DFT results

Task: estimate the DFT-LDA result for TaSbO5 (space group No. 10) (remark: doubtful: it includes the strain energy of another functional's geometry).
Answer: E_f -2.3 eV atom⁻¹

Task: estimate the MACE-MPA-0 (machine-learned potential) result for CsNaSe (space group No. 216).
Answer: E_f -0.9 eV atom⁻¹

Q: What does MACE-MPA-0 (machine-learned potential) give for In4P3Cl3 (space group No. 8)?
A: The E_f is -0.5 eV atom⁻¹.

Q: What does DFT (PBE) give for Ti3CoPd2Ge3 (space group No. 38)?
A: The E_f is -0.6 eV atom⁻¹.

Task: estimate the DFT (PBE) result for In3GaO6 (space group No. 155).
Answer: E_f -1.6 eV atom⁻¹

Task: estimate the DFT-LDA result for Sn2Pb3Si3 (space group P3m1).
Answer: E_f 0.3 eV atom⁻¹

Task: estimate the DFT (PBEsol) result for NbTaN2 (space group No. 164).
Answer: E_f -1.1 eV atom⁻¹

Task: estimate the PBE+U result for SrYFe2O5 (space group I4/mmm).
Answer: E_f -2.6 eV atom⁻¹